Computed values

Calculations on orthorhombic RaTeI (space group #28) with r2SCAN+rVV10 yield a calculated lowest direct bandgap of 1.34 eV.

With GGA-PBEsol, we obtain for cubic Li$_{2}$MgPb (space group #225) a ρ$_{ph}$(300 K) along the highest-conductivity axis, with SOC of 22.30 μΩ-cm, a resistivity anisotropy ρ$_{max}$/ρ$_{min}$ with SOC of 1, a phonon contribution to the resistivity at 77 K (Ziman formula, spin-orbit effects included) of 4.37 μΩ-cm, a temperature coefficient of resistivity (TCR) due to electron-phonon scattering at room temperature, including spin-orbit interaction of 0.36 % per K, a Drude relaxation time at room temperature with spin-orbit coupling of 9.6 fs and a PBEsol+SOC intraband plasma frequency of 4.79 eV.

Calculations on triclinic TlTaBr$_{8}$ (space group #2) with HSE yield a calculated lowest direct bandgap of 2.60 eV and a calculated band gap including spin-orbit coupling of 2.40 eV.

With r²SCAN, we obtain for orthorhombic HfGeSi (space group #63) a theoretical density of 9.08 g/cc, an energy above the convex hull of competing phases of 57 meV/atom, a crystal binding energy relative to isolated atoms of 5.51 eV atom⁻¹ and a density of states at the Fermi level of 0.26 per eV per atom.

With r²SCAN, we obtain for trigonal Sc$_{2}$SiH$_{2}$ (space group #164) a theoretical density of 3.03 g/cc, an energy above the convex hull of competing phases of 185 meV/atom, a crystal binding energy relative to isolated atoms of 4.09 eV atom⁻¹ and a density of states at the Fermi level of 0.31 per eV per atom.

Calculations on monoclinic BaSrBiTaO$_{6}$ (space group #7) with HSE yield a heat of formation of -2.6 eV atom⁻¹.

With at 0 K, r2SCAN, we obtain for triclinic NaNbSi$_{2}$O$_{7}$·3H$_{2}$O (space group #1) a largest clamped electro-optic coefficient of 15.07 pm/V, a maximum n³r (clamped) of 82.4 pm/V and a maximum clamped electro-optic figure of merit n³r/ε (ε along the field) of 8.17 pm/V.

With r²SCAN, we obtain for Nd3InC (space group Pm-3m) a total solar absorptance of a smooth, flat surface of 52 %, a LSPR quality factor −ε′/ε″ (λ = 633 nm) of 0.00, a spectral reflectance at 633 nm of 49 %, a luminous transmittance in daylight (10 nm film) of 23 %, a reflectance contrast between polarisations at 633 nm of 0 points and a ratio of the second-largest to the largest principal plasma energy of 1.